{"formula": "GaN:Te (P6₃mc) with [Te] = 9.2×10²⁰ cm⁻³ (2.08% of N sites)", "case": "neutral dopants on a regular lattice, r2SCAN cell of the dopant-free crystal, SOC off", "xc": "LAK on r2SCAN geometries", "remark": "the same calculation in HSE06 missed its lab check", "Fermi level relative to the valence band maximum [eV]": 3.667, "energy upshift ΔE of the fundamental absorption edge [eV]": 1.123, "electron optical mass [m_0]": 0.432, "Drude plasma frequency [eV]": 1.71}
{"formula": "In2O3 (Ia-3) with W on 6.25% of the In sites (1.9×10²¹ cm⁻³)", "case": "periodic array of neutral dopants, site beside 6 O, at the undoped r2SCAN lattice, site symmetry 2, no spin-orbit coupling", "xc": "HSE06 on r2SCAN geometries", "remark": "this method missed its lab check; another form is close in energy, and other methods may prefer it", "Fermi level relative to the valence band maximum [eV]": 4.268, "energy upshift ΔE of the fundamental absorption edge [eV]": 1.702, "electron optical mass [m_0]": 0.451, "Drude plasma frequency [eV]": 2.41}
{"formula": "InAs (F-43m) with 6.25% of the In atoms replaced by Si (1.1×10²¹ cm⁻³)", "case": "ordered neutral dopants, r2SCAN+rVV10 lattice parameters of the pristine host, spin-orbit coupling neglected", "xc": "HSE06 on r2SCAN geometries", "remark": "this method missed its lab check; the sampled k-points may miss some valleys", "Fermi level relative to the valence band maximum [eV]": 1.727, "energy upshift ΔE of the fundamental absorption edge [eV]": 1.463, "electron optical mass [m_0]": 0.255, "Drude plasma frequency [eV]": 2.45}
{"formula": "GaN:Sn (P6₃mc) with [Sn] = 6.1×10²⁰ cm⁻³ (1.39% of Ga sites)", "case": "neutral dopants on a regular lattice, r2SCAN cell of the dopant-free crystal, SOC off", "xc": "LAK on r2SCAN geometries", "remark": "the same calculation in HSE06 missed its lab check", "Fermi level relative to the valence band maximum [eV]": 3.511, "energy upshift ΔE of the fundamental absorption edge [eV]": 0.932, "electron optical mass [m_0]": 0.393, "Drude plasma frequency [eV]": 1.46}
{"formula": "As-doped Si (Fd-3m, 3.12 at.% substitutional As, 1.5×10²¹ cm⁻³)", "case": "neutral dopants on a regular lattice, r2SCAN cell of the dopant-free crystal, SOC off", "xc": "TASK on r2SCAN geometries", "remark": "the same calculation in HSE06 missed its lab check", "Fermi level relative to the valence band maximum [eV]": 1.363, "electron optical mass [m_0]": 0.364, "Drude plasma frequency [eV]": 2.42}
{"formula": "rhombohedral (R3m) InGaZnO4 in which 6.25% of the In is replaced by W ([W] = 7.7×10²⁰ cm⁻³)", "case": "crystal with Ga and Zn in separate layers, periodic array of neutral dopants, at the undoped r2SCAN lattice, site symmetry 3m, no spin-orbit coupling", "xc": "r2SCAN", "remark": "the same calculation in HSE06 missed its lab check; the band is ill-defined, so it's taken as rigid; dopant states pin the Fermi level, so the carrier count is an estimate", "Fermi level relative to the valence band maximum [eV]": 2.472, "energy upshift ΔE of the fundamental absorption edge [eV]": 0.733}
{"formula": "GaAs (F-43m) with Sn on 1.56% of the Ga sites (3.4×10²⁰ cm⁻³)", "case": "periodic array of neutral dopants, at the undoped r2SCAN lattice, no spin-orbit coupling", "xc": "TASK on r2SCAN geometries", "remark": "the same calculation in HSE06 missed its lab check; the Fermi level is uncertain; the sampled k-points may miss some valleys", "Fermi level relative to the valence band maximum [eV]": 2.054, "energy upshift ΔE of the fundamental absorption edge [eV]": 0.564}
{"formula": "SnO2 (P42/mnm) with Nb on 2.08% of the Sn sites (5.7×10²⁰ cm⁻³)", "case": "periodic array of neutral dopants, at the undoped r2SCAN lattice, no spin-orbit coupling", "xc": "LAK on r2SCAN geometries", "remark": "the same calculation in HSE06 missed its lab check; dopant states pin the Fermi level, so the carrier count is an estimate", "Fermi level relative to the valence band maximum [eV]": 2.957, "energy upshift ΔE of the fundamental absorption edge [eV]": 0.878, "electron optical mass [m_0]": 0.337, "Drude plasma frequency [eV]": 1.32}
{"formula": "hexagonal GaN (P63mc) with O substituting for 2.78% of the N atoms (1.2×10²¹ cm⁻³)", "case": "neutral dopants on a regular lattice, r2SCAN cell of the dopant-free crystal, SOC off", "xc": "HSE06 on r2SCAN geometries", "remark": "this method missed its lab check", "Fermi level relative to the valence band maximum [eV]": 4.272, "energy upshift ΔE of the fundamental absorption edge [eV]": 1.273, "electron optical mass [m_0]": 0.440, "Drude plasma frequency [eV]": 1.96}
{"formula": "4H-SiC (P63mc) with As on 1.56% of the C sites (7.6×10²⁰ cm⁻³)", "case": "periodic array of neutral dopants, site beside 4 Si (hexagonal), at the undoped r2SCAN lattice, site symmetry 3m, no spin-orbit coupling", "xc": "TASK on r2SCAN geometries", "remark": "the same calculation in HSE06 missed its lab check; another form is close in energy, and other methods may prefer it; the Fermi level is uncertain", "Fermi level relative to the valence band maximum [eV]": 3.174}
{"formula": "monoclinic β-Ga2O3 (C2/m) with 1.67% of the O atoms replaced by F (9.5×10²⁰ cm⁻³)", "case": "periodic supercell, dopant charge state q = 0, site next to 3 Ga (1 on tetrahedral sites), undoped r2SCAN cell parameters, site point group m, SOC not included", "xc": "r2SCAN", "remark": "the same calculation in HSE06 missed its lab check; another form is close in energy, and other methods may prefer it", "Fermi level relative to the valence band maximum [eV]": 3.942, "energy upshift ΔE of the fundamental absorption edge [eV]": 0.983, "electron optical mass [m_0]": 0.427, "Drude plasma frequency [eV]": 1.75}
{"formula": "P42/mnm phase of SnO2 containing 1.1×10²¹ antimony atoms per cm³ in place of 4.17% of its tin atoms", "case": "neutral dopants on a regular lattice, r2SCAN cell of the dopant-free crystal, SOC off", "xc": "TASK on r2SCAN geometries", "remark": "the same calculation in HSE06 missed its lab check; the Fermi level is uncertain", "Fermi level relative to the valence band maximum [eV]": 3.677, "energy upshift ΔE of the fundamental absorption edge [eV]": 1.219}